{"compound": "gaseous Rh(CH3C(O)O)F5", "method": "ωB97M-V//ωB97X-D3(BJ)", "remark": "the doublet is spin-contaminated, so the true gap may be twice this", "doublet–quartet energy difference E(doublet) − E(quartet) [kJ/mol]": 4.2}